Within r2SCAN with spin–orbit coupling, Co<sub>2</sub>Rh<sub>2</sub>Ir<sub>3</sub> (C2/m, monoclinic) is found to have an orbital magnetic moment of cobalt with spins along [−0.26 0 1] of 0.096 μB, an orbital magnetic moment of rhodium with spins along [−0.26 0 1] of 0.002 μB and a Co orbital moment for magnetization along the b axis of 0.086 μB.
MnNi<sub>4</sub>Sb (C2/m, monoclinic) was studied in r2SCAN with spin–orbit coupling, where its Mn orbital moment for magnetization along the b axis equals 0.021 μB, its Sb orbital moment for magnetization along the b axis equals 0.001 μB, its orbital magnetic moment of manganese with spins along [−0.01 0 1] equals 0.018 μB and its orbital magnetic moment of antimony with spins along [−0.01 0 1] equals 0.003 μB.
Within r2SCAN with spin–orbit coupling, Fe3Al (P63/mmc) is found to have an orbital magnetic moment of iron with spins along c of 0.052 μB and a m<sub>orb</sub>(Fe) for M ∥ a of 0.055 μB.
Within r2SCAN with spin–orbit coupling, Ba<sub>2</sub>MnPt<sub>3</sub>Sb<sub>4</sub> (P-4m2, tetragonal) is found to have an orbital magnetic moment of manganese with spins along c of 0.012 μB and a μ<sub>orb</sub> of Mn (spins ∥ [110]) of 0.023 μB.
HfMn6Ga2Sn4 (P6/mmm) was studied in r2SCAN with spin–orbit coupling, where its orbital magnetic moment of hafnium with spins along c equals -0.052 μB, its orbital magnetic moment of manganese with spins along c equals 0.017 μB, its orbital magnetic moment of gallium with spins along c equals 0.001 μB, its m<sub>orb</sub>(Hf) for M ∥ a equals -0.048 μB, its m<sub>orb</sub>(Mn) for M ∥ a equals 0.021 μB and its m<sub>orb</sub>(Ga) for M ∥ a equals -0.004 μB.
Within r2SCAN with spin–orbit coupling, FeNi<sub>6</sub>Sn (P-6m2, hexagonal) is found to have an orbital magnetic moment of iron with spins along c of 0.055 μB and a m<sub>orb</sub>(Fe) for M ∥ a of 0.064 μB.
Within r2SCAN with spin–orbit coupling, La<sub>3</sub>CrIn<sub>3</sub>Ge<sub>2</sub> (P-62m, hexagonal) is found to have an orbital magnetic moment of lanthanum with spins along c of -0.005 μB and an orbital magnetic moment of chromium with spins along c of -0.026 μB.
CaMnPtGe<sub>2</sub> (I-4m2, tetragonal) was studied in r2SCAN with spin–orbit coupling, where its orbital magnetic moment of manganese with spins along [1 0 0.05] equals 0.027 μB and its Mn orbital moment for magnetization along the b axis equals 0.011 μB.
Within r2SCAN with spin–orbit coupling, CrTiN<sub>2</sub> (R-3m, rhombohedral) is found to have an orbital magnetic moment of chromium with spins along c of -0.016 μB and a m<sub>orb</sub>(Cr) for M ∥ a of -0.019 μB.
NbMnRhGa (F-43m, cubic) was studied in r2SCAN with spin–orbit coupling, where its orbital magnetic moment of manganese with spins along c equals 0.016 μB, its orbital magnetic moment of rhodium with spins along c equals 0.008 μB and its m<sub>orb</sub>(Mn) for M ∥ a equals 0.017 μB.
Within r2SCAN with spin–orbit coupling, LaFeSi<sub>2</sub> (Cmcm, orthorhombic) is found to have an orbital magnetic moment of iron with spins along [1 0.05 0.60] of 0.071 μB and an orbital magnetic moment of iron with spins along [−0.60 1 −0.51] of 0.062 μB.
Within r2SCAN with spin–orbit coupling, MnPt<sub>5</sub>As (P4/mmm, tetragonal) is found to have an orbital magnetic moment of manganese with spins along c of 0.026 μB, an orbital magnetic moment of arsenic with spins along c of 0.000 μB, a m<sub>orb</sub>(Mn) for M ∥ a of 0.028 μB and a m<sub>orb</sub>(As) for M ∥ a of -0.004 μB.